First-principles data

Cd2Sn2SSe3 [Pm], at 2 GPa / optB88-vdW / density of states N(E) averaged over approximately EF ± 0.2 eV: 0.083 states/eV per atom